Compound & Space group & System & Method & Remark & Result \\
\hline
BaCdCu2P2 & P-3m1 & - & rSCAN & - & density of states within about 0.2 eV of the Fermi level 0.118 states/eV per atom \\
HfAgZn6 & P4/mmm & - & r2SCAN-L & - & density of states within about 0.2 eV of the Fermi level 0.308 states/eV per atom \\
RhRu7 & Fm-3m & - & r2SCAN & - & density of states within about 0.2 eV of the Fermi level 0.950 states/eV per atom \\
TiNbCo5Al & Pmm2 & - & r2SCAN & doubtful: the cells may be in different spin or electronic states, so their differences needn't come from the stated change & density of states within about 0.2 eV of the Fermi level 0.728 states/eV per atom \\
CGeSi3 & C2/m & - & r2SCAN & - & density of states within about 0.2 eV of the Fermi level 0.094 states/eV per atom \\
Gd2Co2B3C & P1 & at 1.5 GPa & HSEsol & - & density of states within about 0.2 eV of the Fermi level 0.270 states/eV per atom; spin polarisation near the Fermi level 6.44 %; largest spin moment on one atom 7.024 μB \\
TiVSTe3 & P3m1 & - & optB86b-vdW & - & density of states within about 0.2 eV of the Fermi level 0.659 states/eV per atom; spin polarisation near the Fermi level 50.52 %; largest spin moment on one atom 1.365 μB \\
AuNiSn & P-62m & (11-20) biaxial strain, ε = +0.8% & WC & - & density of states within about 0.2 eV of the Fermi level 0.591 states/eV per atom \\
Ca4MgIn3 & R-3m & - & HSE06 & - & density of states within about 0.2 eV of the Fermi level 0.346 states/eV per atom \\
YPt2Ge2 & I4/mmm & - & r2SCAN+SOC & - & density of states within about 0.2 eV of the Fermi level 0.488 states/eV per atom \\
Mn6ZnSnN2 & P4/mmm & at the lattice parameters of Mn6ZnGeN2 & r2SCAN & - & density of states within about 0.2 eV of the Fermi level 0.424 states/eV per atom; spin polarisation near the Fermi level -58.92 %; largest spin moment on one atom 3.436 μB \\
RuAgCu2 & P2/m & under biaxial strain of +3.6% in the (001) plane, other dimensions fixed & OFR2 & - & density of states within about 0.2 eV of the Fermi level 0.535 states/eV per atom; mean Fermi velocity 4.398 10⁵ m/s; energy relative to the unstrained cell 43.82 meV/atom; mean in-plane stress, positive in tension 13.09 GPa \\
Sc4ZrAg5 & P4/mmm & - & PBEsol & - & density of states within about 0.2 eV of the Fermi level 0.949 states/eV per atom \\
Ta4O5 & I4/m & - & PBEsol & - & density of states within about 0.2 eV of the Fermi level 0.274 states/eV per atom \\
Na4Al3Ge & Pmm2 & - & r2SCAN & - & density of states within about 0.2 eV of the Fermi level 0.347 states/eV per atom \\
Sc5Co4Pd & P4/mmm & -3% biaxial strain in the (001) plane & vdW-DF2 & - & density of states within about 0.2 eV of the Fermi level 0.402 states/eV per atom \\